Simulation summary

Rh4Ga3Si [I4/mmm] by r2SCAN meta-GGA -> plasma frequency 5.84 eV, rms Fermi velocity 7.75 ×10⁵ m/s, resistivity times mean free path 12.0 ×10⁻¹⁶ Ω m², lowest plasma frequency 5.04 eV, highest plasma frequency 7.18 eV, resistivity times mean free path along best axis 7.91 ×10⁻¹⁶ Ω m²
monoclinic Sn3Se2S2 [C2/m] by r2SCAN+rVV10 -> electron mass (along b) 0.25 m_e, electron mass (at 15° from the normal to the bc plane) 0.33 m_e, electron mass (at 15° from c) 2.1 m_e
tetragonal Y3Cu2Ag [P4/mmm] by r2SCAN meta-GGA -> energy of formation -0.25 eV/atom
monoclinic LaTa3O9 [C2/m] by HSE06 hybrid DFT -> computed band gap with spin-orbit coupling 3.79 eV; vs observed: LaTa3O9 (perovskite): band gap 3.87 eV
rhombohedral silver cyanide [R3m] by r2SCAN+rVV10 -> electron density of states mass 1.1 m_e, effective density of conduction states at 300 K 3.1e+19 per cm³, distance to the next conduction band 0.00 eV, hole mass 1.5 m_e, hole density of states mass 2.3 m_e, effective density of valence states at 300 K 8.7e+19 per cm³
monoclinic C3H5N2NaO4S [P2_1/c] by r2SCAN+rVV10 shifted to the HSE06 gap -> refractive index at long wavelengths 1.64, electronic permittivity 2.70, refractive index at 589 nm 1.66, birefringence at long wavelengths 0.121, birefringence at 589 nm 0.131, Abbe number 45
LiCm(CN2)2 [P21/m] by r2SCAN meta-GGA -> largest spin moment within a sphere 6.55 μB
monoclinic CsSi(P2O7)F [P2_1] by r2SCAN meta-GGA -> mean Bader basin volume (Cs) 37.2 Å³, mean Bader basin volume (Si) 2.4 Å³, mean Bader basin volume (P) 2.8 Å³, mean Bader basin volume (O) 15.3 Å³, mean Bader basin volume (F) 15.0 Å³
tetragonal actinium oxyiodide [P4/nmm] by r2SCAN+rVV10 -> distance to the next valence band 0.00 eV
tetragonal BaSe2S [P-42_1m] by r2SCAN+rVV10 -> electron density of states mass 0.84 m_e, effective density of conduction states at 300 K 1.9e+19 per cm³, distance to the next conduction band 0.17 eV, hole mass 2.1 m_e, hole density of states mass 3.6 m_e, effective density of valence states at 300 K 1.7e+20 per cm³
orthorhombic LaMnFeO5 [Pbam] by HSE06 hybrid DFT -> computed band gap 2.24 eV
HfTi2B6 [P6/mmm] by r2SCAN meta-GGA -> interband ε2 (0.5 eV) 33, interband ε2 (0.75 eV) 37, interband ε2 (1 eV) 36, interband ε2 (1.25 eV) 34, interband ε2 (1.5 eV) 29, interband ε2 (2 eV) 23